The band of the C-H stretch of CH3 bonded to N (the higher in wavenumber of 2 such; one mode per cell) at the reacting site after the step Hf-O-H* + Zr(NMe2)4 → Hf-O-Zr(NMe2)3* + HNMe2 (earlier: HfCl4 binds at O-H and loses Cl as HCl, then H2O replaces the grafted group's Cl with OH, releasing HCl (three times)) on α-cristobalite SiO2(101) with 4.9 single silanols per nm² (1.6 nm² cell) was studied in r2SCAN+rVV10 (remark: the product may have lower forms), where its avg. bond length (stretching bonds) equals 1.098 Å and its bond-projected interatomic force constant in Cartesian coordinates equals 28.3 eV/Å².

Within r2SCAN, nitrogen incorporated in place of oxygen in an amorphous In-Ga-O network (In-to-Ga ratio of 1 to 5) (remark: a learned potential made the glass; not checked against measurements, and a related check on crystals missed) is found to have a σ[ε(+1/-1)], site-to-site of 0.33 eV and a std. dev. among sites of the +1/-1 transition energy level w.r.t. the VBM of 0.30 eV.

A pair made of an In-site vacancy and Mo on the In site in bixbyite In2O3 (charge +1, spin 1/2, on the In site with 6 O at a mean 2.18 Å and the In site with 6 O at a mean 2.19 Å, about C1 symmetry, nucleus: In with 6 O at 2.15 to 2.20 Å, 4.51 Å from the atom with the most spin) was studied in HSE06 (remark: this charge is never the stable one), where its quadrupolar coupling constant CQ of ¹¹⁵In equals 145 MHz, its quadrupole asymmetry parameter equals 0.15, its spin-up minus spin-down electron count in the atom's Voronoi cell equals 0.000 electrons, its s-orbital spin population in the atom's PAW sphere equals -0.001 electrons and its d-orbital spin population in the atom's PAW sphere equals 0.001 electrons.

Co-for-Al substitution at the Σ3 (112)[1-10] STGB of L1_2 Al3Sc (solute on the Al site 0.3 Å away from the interface plane, boundary area of 1.64 nm² per solute atom) was studied in r2SCAN (remark: not checked against measurements), where its ΔE_seg from a substitutional site in bulk Al3Sc (negative = attractive) equals 0.00 eV.